Zn₃TeN₄ (I4̄2m) by LDA → electron effective mass m* 0.08 m₀
CsZnSb (P6̄m2) by LAK → electron effective mass m* 0.07 m₀
Rb₂LaYTe₄ (P2/m) by PBEsol (remark: doubtful) → electron effective mass m* 0.49 m₀
LiGaS₂ (I4̄2d) by r²SCAN → electron effective mass m* 0.37 m₀
Sn₃PbF₄Br₄ (Cm) by SOGGA → electron effective mass m* 0.32 m₀
Cs₃KAg₂Sb₂ (Pm) by r²SCAN (remark: doubtful) → electron effective mass m* 0.45 m₀
Rb₂LiLuF₆ (Fm3̄m) by PBEsol → electron effective mass m* 0.49 m₀
Cs₃ReO₄ (I4̄2m) by r²SCAN (remark: doubtful) → electron effective mass m* 1.00 m₀
K₃MgZnBiO₆ (C2) by PBEsol → electron effective mass m* 0.42 m₀
CsOsF₆ (R3̄) by PBEsol (remark: doubtful) → electron effective mass m* 5.73 m₀
Rb2ThSnS4 (P2/m) by MGGAC → electron effective mass m* 0.88 m₀
In₂Ga₃P₃As₂ (R3m) by r²SCAN → electron effective mass m* 0.07 m₀
BaAu2SiTe4 (I222) by r²SCAN → electron effective mass m* 0.37 m₀
Sc₂SnSe₄ (Fd3̄m) by TM → electron effective mass m* 0.68 m₀
Bi4Se4IBr2Cl (Cm) by optPBE-vdW → electron effective mass m* 0.28 m₀
MgHgZn₂Se₄ (P3m1) by LDA → electron effective mass m* 0.05 m₀
Rb₄MgP₂ (R3̄m) by PBEsol → electron effective mass m* 0.21 m₀
FrRbAg₂TeSe (C2/m) by r2SCAN+D4+SOC → electron effective mass m* 0.09 m₀
Li12BiSb3 (Pm-3m) by PBEsol → electron effective mass m* 0.32 m₀
InAsO₄ (I4̄) by PBEsol → electron effective mass m* 0.51 m₀
Li9Bi2Sb (Immm) by PBEsol (remark: doubtful) → electron effective mass m* 0.36 m₀
Zr2TaNb5Se12 (P1) by r²SCAN → electron effective mass m* 1.13 m₀
SrAg₂GeS₄ (I222) by r²SCAN → electron effective mass m* 0.26 m₀
NaHgSbSe₄ (I4̄) by r²SCAN → electron effective mass m* 0.35 m₀
Cu2BiAlOSe3 (P1) by HSE06 → electron effective mass m* 0.47 m₀
Ca₂Bi₂O₇ (C2/m) by TASK → electron effective mass m* 0.54 m₀
Rb₂TaNbO₆ (Amm2) by SOGGA → electron effective mass m* 0.47 m₀
GaAsSe₄ (P4̄2c) by r2SCAN+D3(BJ) → electron effective mass m* 0.74 m₀
CuIn4AlSe8 (P-42m) by MGGAC → electron effective mass m* 0.20 m₀
ScGaF₆ (R3̄) by LDA → electron effective mass m* 1.55 m₀
MgCdSnS3 (P3m1) by PBEsol → electron effective mass m* 0.27 m₀
Na₂LaBiS₄ (P2/m) by HSE06 (remark: doubtful) → electron effective mass m* 0.38 m₀